Computed values

| crystal | space group | case | functional | calculated min. direct gap [eV] |
|---|---|---|---|---|
| ZnAl4As4Se | R3m | (11-20) surface, 6.0 Å film | HSE | 1.040 |